Simulation summary

Crystal & Symmetry & System & measured & Functional & Remark & Electron effective mass [m_0] \\
\hline
GaIn$_7$Se$_4$S$_4$ & P3m1 & - & - & SCAN+rVV10 & - & 0.19 \\
AuCs$_5$O$_2$S & P4/mmm & - & - & PBEsol & - & 0.95 \\
HfPbO$_3$ & P4mm & - & - & r²SCAN & - & 0.32 \\
SiSSe & Ima2 & - & - & r2SCAN+D3(BJ) & - & 0.86 \\
C$_4$HN$_5$ & P2$_1$/c & biaxial ε$_∥$ = +2.4%, (010) plane & - & r2SCAN+D3(BJ) & - & 2.93 \\
NaTaF6 & P42/mcm & +4.5% shear strain between [001] and [110] & - & PBEsol & doubtful & 6.50 \\
GaLiK$_2$F$_6$ & Fm$\bar{3}$m & pressurized to 10 GPa & - & HSE06 & - & 0.67 \\
TcRb$_3$O$_4$ & I$\bar{4}$2m & uniaxial [100] strain of +2%, laterally clamped & - & r²SCAN & - & 1.68 \\
C$_4$H$_5$N$_3$O$_2$ & P1 & - & - & BLYP+D3 & doubtful & 2.99 \\
PbFBr & C2/m & - & - & TASK & - & 0.71 \\
ZnBaS$_2$O$_8$ & P$\bar{3}$ & - & - & r²SCAN & - & 0.52 \\
Li$_2$BaGeSSe$_3$ & P1 & - & - & LDA & - & 0.40 \\
K$_2$O & P4$_2$/mnm & - & - & LDA & - & 0.33 \\
LiPbSeF & P4/nmm & - & - & HSE06 & - & 0.31 \\
C$_2$H$_3$N & P2$_1$/c & pressurized to 3 GPa & - & HSE06+D3(BJ) & - & 1.50 \\
β-cristobalite SiO$_2$ & I$\bar{4}$2d & - & SiO2 (amorphous): electron mass = 0.5 m_e (film, tunnelling effective mass, thermally grown thin oxide, Fowler-Nordheim tunnelling) & PBEsol & - & 0.54 \\
Hf$_3$Ba$_4$Se$_{10}$ & I4/mmm & - & - & r²SCAN & - & 0.24 \\
CuMgKSe$_2$ & P2/c & - & - & r²SCAN & - & 0.62 \\
GaO & P4$_1$2$_1$2 & - & - & GLLB-SC & - & 0.79 \\
trigonal Se & - & uniaxially strained by +4.5% along [11$\bar{2}$0] & - & r2SCAN+D3(BJ) & - & 0.24 \\
C$_9$H$_7$As$_3$ & P$\bar{1}$ & - & - & r2SCAN+D3(BJ) & doubtful & 1.36 \\
CdBaNH & P6$_3$mc & - & - & r²SCAN & - & 0.26 \\
CCl$_4$ & Fdd2 & - & - & rev-vdW-DF2 & - & 1.96 \\
SiC & P3m1 & uniaxially strained by +2% along [1$\bar{1}$00] & unstrained SiC (α, wurtzite, P63mc): electron mass = 0.6 m_e & EV93 & - & 0.36 \\
Ba2BiTaO6 & Pmm2 & - & - & rSCAN & - & 1.14 \\
NbY$_3$O$_7$ & Cmcm & biaxial ε$_∥$ = +2.4%, (001) plane & - & r2SCAN+D3(BJ) & doubtful & 1.52 \\
BaB$_2$O$_3$F$_2$ & P31m & with the lattice vectors of PbB$_2$O$_3$F$_2$ & - & r2SCAN+rVV10 & - & 1.83 \\
Pb3Zn5S6Te2 & P3m1 & on the lattice of Cd3Zn5S6Te2 & - & r²SCAN & - & 0.62 \\
CaSbO$_3$ & C2/m & with the lattice vectors of SrSbO$_3$ & - & PBEsol & - & 0.46 \\
Ag2AlInO4 & P2/m & - & - & optB86b-vdW & - & 0.37 \\
ScOI & P2/c & with the lattice vectors of FeOI & - & rVV10 & - & 1.28 \\
PtHfSr$_2$O$_6$ & C2/m & pressurized to 5 GPa & - & r²SCAN & doubtful & 0.48 \\